{"formula": "decomposition of surface-bound cyclo[C(C(C)(CH₂))CCHC(CH₃)(O)CHCH] to adsorbed cyclo[C(C(C)(CH₂))CCC(CH₃)(O)CHCH] and adsorbed H over Ru(101̄1)", "xc": "rev-vdW-DF2", "C-H bond length in the transition state (breaking bond) [Å]": 1.67, "absolute value of the transition-state imaginary frequency, frozen slab [cm^-1]": 875, "net Bader charge of the adsorbate at the transition state [e]": -1.95, "ΔZPE‡ (forward) [eV]": -0.15}